First-principles data

According to DFT-r2SCAN, BaZr2F11 [Ibam] has a number of 5p electrons per barium atom in filled states of 5.9, a centroid of the occupied Ba 5p PDOS (E<sub>F</sub> = 0) of -7.83 eV, a number of 4d electrons per zirconium atom in filled states of 1.4, a centroid of the occupied Zr 4d PDOS (E<sub>F</sub> = 0) of -2.64 eV, a number of 2p electrons per fluorine atom in filled states of 5.6 and a centroid of the occupied F 2p PDOS (E<sub>F</sub> = 0) of -1.40 eV.

At the r2SCAN+U+rVV10 level, FeCl<sub>2</sub>F<sub>2</sub> [No. 65] shows a main component V<sub>zz</sub> of the EFG tensor at F of -7.59 ×10²¹ V/m² and a F-site field-gradient asymmetry parameter of 0.39.

According to DFT-r2SCAN, SrPdPt<sub>2</sub>Si<sub>2</sub> [No. 164] has a worst-axis ρ<sub>0λ</sub> of 98.2 ×10⁻¹⁶ Ω m².

At the r2SCAN+rVV10 level, Cd<sub>2</sub>PdCl<sub>6</sub> [No. 15] shows a ⟨q<sub>Bader</sub>⟩(Cd) of 1.20 e, a ⟨q<sub>Bader</sub>⟩(Pd) of 0.70 e and a ⟨q<sub>Bader</sub>⟩(Cl) of -0.52 e.

At the r2SCAN+rVV10 level, BaAg<sub>5</sub>S<sub>4</sub> [No. 2] shows a 45 component of the elastic stiffness tensor in Voigt notation of 5.3 GPa, a 46 component of the elastic stiffness tensor in Voigt notation of 3.5 GPa and a 56 component of the elastic stiffness tensor in Voigt notation of 7.0 GPa.

According to DFT-r2SCAN, SrScIrO6 [P312] has a width of the photon-energy range with hyperbolic dispersion of 0.00 eV and an interband ε<sub>2</sub> averaged over 800–2500 nm of 1.9.

According to DFT-r2SCAN, TaV<sub>2</sub>Mo<sub>6</sub> [No. 2] has an interband part of Im ε(ω) at a photon energy of 3 eV of 23 and an interband part of Im ε(ω) at a photon energy of 5 eV of 16.

According to DFT-r2SCAN, K2PdRh2O6 [C2/m] has an electron DOS mass m<sub>de</sub> of 9.1 m_0, a conduction-band effective DOS at 300 K of 6.9e+20 per cm³, an energy separation to the next conduction band of 0.00 eV, a hole effective mass of 8.8 m_0, a m*<sub>DOS</sub>,h of 17 m_0 and an effective DOS N<sub>v</sub> (T = 300 K) of 1.8e+21 per cm³.

According to DFT-r2SCAN, Ta<sub>4</sub>Nb<sub>5</sub>Mo [No. 123] has an atomic volume of 18 Å3/atom.

According to DFT-r2SCAN, Sc4Pt2Ag [R-3m] has a Re(ε) at 633 nm of -3.3 and an imaginary dielectric function ε<sub>2</sub>(633 nm) of 9.1.

According to r2SCAN+rVV10, TaNb5Te12 [C2/m] has a N(E<sub>F</sub>) including spin-orbit coupling of 0.57 per eV per atom.

According to DFT-r2SCAN, TiMn2B4 [Immm] has a smallest boron–boron separation d<sub>min</sub> of 1.77 Å, a minimum manganese–boron bond distance d<sub>min</sub> of 2.18 Å and a minimum titanium–boron bond distance d<sub>min</sub> of 2.33 Å.

According to DFT-r2SCAN, La<sub>2</sub>Mg<sub>2</sub>Al<sub>15</sub> [No. 166] has an interband part of Im ε(ω) at a photon energy of 3 eV of 15 and an interband part of Im ε(ω) at a photon energy of 5 eV of 3.9.

At the r2SCAN+U level, BaMnF<sub>6</sub> [No. 166] shows a saturation magnetization of 0.32 T.

At the r2SCAN+rVV10 level, Y<sub>2</sub>Te<sub>3</sub> [No. 166] shows an E<sub>f</sub> of -1.6 eV/atom.

According to DFT-r2SCAN, YAg<sub>2</sub>SnS<sub>4</sub> [No. 10] has an interband part of Im ε(ω) at a photon energy of 3 eV of 4.7 and an interband part of Im ε(ω) at a photon energy of 5 eV of 10.

At the r2SCAN+rVV10 level, Sc12Ir3Br16 [P-1] shows a 24 component of the elastic stiffness tensor in Voigt notation of -1.3 GPa, a 25 component of the elastic stiffness tensor in Voigt notation of 0.1 GPa, a 26 component of the elastic stiffness tensor in Voigt notation of -0.7 GPa, a 34 component of the elastic stiffness tensor in Voigt notation of 0.9 GPa, a 35 component of the elastic stiffness tensor in Voigt notation of 0.9 GPa and a 36 component of the elastic stiffness tensor in Voigt notation of 0.3 GPa.

According to r2SCAN+rVV10 shifted to the HSE06 gap, RbCd<sub>2</sub>Cl<sub>5</sub> [No. 63] has a long-wavelength refractive index of 1.79, an ion-clamped dielectric constant of 3.21, a real refractive index (589 nm) of 1.83, a Δn (long-wavelength limit) of 0.024, an optical anisotropy Δn (589 nm) of 0.027 and an Abbe number of 35.

According to DFT-r2SCAN, Fe<sub>2</sub>Co<sub>4</sub>Zn<sub>2</sub>C [No. 139] has a ⟨q<sub>Bader</sub>⟩(Fe) of 0.37 e, a ⟨q<sub>Bader</sub>⟩(Co) of 0.03 e, a ⟨q<sub>Bader</sub>⟩(Zn) of 0.20 e and a ⟨q<sub>Bader</sub>⟩(C) of -1.25 e.

At the r2SCAN with spin–orbit coupling level, Hg<sub>2</sub>GeSe<sub>4</sub> [No. 82] shows a valence-band split-off energy of 0.30 eV, an energy separation of the spin-split valence bands of 0.00 meV, a valence-band spin-splitting coefficient α of 0.07 eV Å, a magnitude of the conduction-band spin splitting of 0.00 meV and a linear spin-splitting coefficient of the conduction band of 0.06 eV Å.

According to DFT-r2SCAN, ZrZnAl [No. 194] has a DOS at E<sub>F</sub> of 0.33 per eV per atom.

According to DFT-r2SCAN, TaMn<sub>2</sub>FeC [No. 123] has an interband part of Im ε(ω) at a photon energy of 0.5 eV of 18, an interband part of Im ε(ω) at a photon energy of 0.75 eV of 17, an interband part of Im ε(ω) at a photon energy of 1 eV of 21, an interband part of Im ε(ω) at a photon energy of 1.25 eV of 19, an interband part of Im ε(ω) at a photon energy of 1.5 eV of 22 and an interband part of Im ε(ω) at a photon energy of 2 eV of 27.

At the r2SCAN+rVV10 level, Tl3BrF2 [P21/m] shows a calculated direct band gap of 3.26 eV and a calculated band gap in the presence of spin-orbit coupling of 2.96 eV.

According to DFT-r2SCAN, RbAtF<sub>2</sub> [No. 166] has a minimum astatine–fluorine bond distance d<sub>min</sub> of 2.19 Å and a minimum rubidium–fluorine bond distance d<sub>min</sub> of 2.86 Å.

According to DFT-HSE06, Ba<sub>2</sub>CuRhO<sub>6</sub> [No. 12] has a calculated band gap E<sub>g</sub> of 0.2 eV.

According to DFT-r2SCAN, Pt2Ge [P4/nmm] has a minimum platinum–germanium bond distance d<sub>min</sub> of 2.37 Å.

According to DFT-r2SCAN, CaMg<sub>2</sub>Al<sub>9</sub> [No. 166] has a ⟨q<sub>Bader</sub>⟩(Ca) of 1.32 e, a ⟨q<sub>Bader</sub>⟩(Mg) of 1.53 e and a ⟨q<sub>Bader</sub>⟩(Al) of -0.49 e.

At the DFT-r2SCAN level, LaMgSiH [No. 129] shows a number of 5d electrons per lanthanum atom in filled states of 2.1, a centroid of the occupied La 5d PDOS (E<sub>F</sub> = 0) of -3.24 eV, a number of 4f electrons per lanthanum atom in filled states of 0.2, a centroid of the occupied La 4f PDOS (E<sub>F</sub> = 0) of -2.14 eV, a number of 3p electrons per silicon atom in filled states of 3.7 and a centroid of the occupied Si 3p PDOS (E<sub>F</sub> = 0) of -2.27 eV.

At the r2SCAN+rVV10 level, Na<sub>3</sub>BiCl<sub>6</sub> [No. 148] shows an atomic volume of 27 Å3/atom.

At the DFT-r2SCAN level, Ba<sub>2</sub>Au<sub>3</sub>InSn<sub>4</sub> [No. 115] shows an average Bader volume per Ba atom of 27.6 Å³, an average Bader volume per Au atom of 28.8 Å³, an average Bader volume per In atom of 24.9 Å³ and an average Bader volume per Sn atom of 26.0 Å³.

At the DFT-r2SCAN level, Zn<sub>2</sub>In<sub>3</sub> [No. 194] shows a smallest zinc–zinc separation d<sub>min</sub> of 2.55 Å and a minimum zinc–indium bond distance d<sub>min</sub> of 2.79 Å.

According to r2SCAN+U, Bi<sub>2</sub>MgMnO<sub>6</sub> [No. 14] has an average Bader volume per Bi atom of 16.4 Å³, an average Bader volume per Mg atom of 4.5 Å³, an average Bader volume per Mn atom of 6.6 Å³ and an average Bader volume per O atom of 12.1 Å³.